Computed values

crystal, symmetry, system, method, mean atomic volume [Å3/atom]
orthorhombic Ag2Te3 (silver telluride), "Fdd2, no. 43", -, PBEsol, 28.8
orthorhombic AsO16P2SbSc4, "Immm, no. 71", "ε_[010] = -2.4%, uniaxial", r2SCAN, 10.2